Calculated properties

HISS gives a Si dangling bond (backed by three O) with B in place of the Si near the interface of SiO2 on Si(110) (4.3 Å into the a-SiO₂ from interface 2) (remark: one site in one model; shallow levels aren't counted) a stable defect charge state q from VBM to CBM of Si of 0.00 e.